First-principles data

Compound; System; Method; Entropy of reaction at 298 K and 1 bar [J/(mol K)]; ZPE correction to ΔH_rxn [kJ mol⁻¹]
gas-phase silylation Ni(Me-amd)2 + Si2H6 → Ni(Me-amd)(SiH3) + SiH3N(C(CH3)(NCH3))(CH3); Me-amd: N,N'-dimethylacetamidinate; ωB97X-D3(BJ); 48.4; 1.9
the gas-phase protolysis Al(C2H5)3 + PH3 → Al(C2H5)2(PH2) + C2H6; -; ωB97X-D3(BJ); 4.2; 10.4